With rev-vdW-DF2, we obtain for WOCl3 adsorbed on the W (110) facet a d_min(W_ads-W_surf) of 2.60 Å, a nearest surface W distance from adsorbate Cl of 2.49 Å, a nearest surface W distance from adsorbate O of 1.97 Å, a maximum W–Cl bond distance in the adsorbate of 2.43 Å and an intra-adsorbate W–O bond length of 1.88 Å.